DFT results

compound; space group; method; compression modulus [GPa]
Cd4SnSe5; I4/mmm; MACE-MPA-0 (machine-learned potential); 53
ZnLiPd4Ca4; C2/m; DFT-PBEsol; 61